{"compound": "Li2Mg3S4", "space_group": "R-3m, #166", "method": "DFT (r2SCAN)", "net magnetic moment μ [μ_B/atom]": 0.00}
{"compound": "B2 PtAl", "method": "DFT-PBE", "net magnetic moment μ [μ_B/atom]": 0.00}